Within optB88-vdW//rev-vdW-DF2, SiI2CH2CHCH2* dissociation into CH2CHCH2* and SiI2* on the Co/Si-terminated CoSi2(110) surface (remark: the same calculation in rev-vdW-DF2 missed its lab check; no saddle, and the path may rise further) is found to have an energy of the proposed path's top above the adsorbed reactant of 1.02 eV.
Within RPBE//rev-vdW-DF2, the reaction Mo(acac)3* → Mo(acac)2* + acac* on Mo(110) precovered with 1.1 acac per nm² (1.75 nm² cell, acac: acetylacetonate) (remark: the layer rearranges into a higher form than its reference, and a lower one may exist; the barrier may be far too high, as the path may not begin at the reactant's lowest pose; close to its periodic image, so may depend on the cell's size; the search may have missed a lower arrangement of the layer; no saddle, and the path may rise further) is found to have an energy of the proposed path's top above the adsorbed reactant of 0.48 eV.